DFT results

orthorhombic Ge15Si3Se28S8 in P222 by HSEsol → optical dielectric constant 3.58
Na3CaFe2(PO4)3 in P-1 by HSE06, on the structure from r2SCAN+U → optical dielectric constant 2.74